First-principles data

L12 TiAl₃ in No. 221, +1.5% [110]/[001] shear strain; r2SCAN; average distance from each atom to its closest neighbor: 2.782 Å; shortest center-to-vertex distance in the Al coordination polyhedron: 2.782 Å; longest Al bond length in the first coordination shell: 2.812 Å
monoclinic As1 Ru1 Te1 in No. 14, +5.4% [100]/[010] shear strain; r2SCAN; total energy per atom referenced to zero strain: 18.90 meV/atom; τ_shear: 5.597 GPa
orthorhombic Cd2 S2 Se3 Zn3 in No. 44, biaxially strained by +1% in the (001) plane; Stillinger-Weber (force field); total energy per atom referenced to zero strain: 1.542 meV/atom; half-trace of the in-plane stress tensor (compression negative): 1.058 GPa
chalcopyrite AgGaS₂, biaxially strained by -1.5% in the (110) plane; HSE06; strain component in the direction normal to (110): 1.384 %
tetragonal Mo4 W5 in No. 139, biaxially strained by -1% in the (100) plane; PBEsol; lowest zone-centre optic mode frequency (negative when imaginary): 121.9 cm-1
tetragonal Mg2 Na1 Rb1 Sb2 in No. 99; SG4 (remark: without LO-TO splitting); maximum zone-center phonon frequency (no LO-TO splitting): 270 cm-1
monoclinic Ag1 Li1 Mg1 O2 in No. 12; PBEsol (remark: without LO-TO splitting); maximum zone-center phonon frequency (no LO-TO splitting): 544 cm-1
tetragonal Ni1 Ti2 in No. 139, +2.4% (001) biaxial strain, out-of-plane dimension fixed; EAM (force field); total energy per atom referenced to zero strain: 12.53 meV/atom; half-trace of the in-plane stress tensor (compression negative): 5.173 GPa
ZnGe4O9 in C2; r2SCAN+rVV10; E_f: -1.71 eV per atom
CaPdSn in P4/nmm; LDA; N(E) within ~0.2 eV of EF: 0.622 states/eV per atom
orthorhombic F2 La1 S2 Sb1 in No. 31; r2SCAN; mean atomic volume: 19.9 Å3/atom
orthorhombic Mg1 N1 Zr3 in No. 47, biaxially strained by -2.4% in the (100) plane; PBEsol; N(E) within ~0.2 eV of EF: 0.531 states/eV per atom; total energy per atom referenced to zero strain: 17.16 meV/atom; half-trace of the in-plane stress tensor (compression negative): -6.506 GPa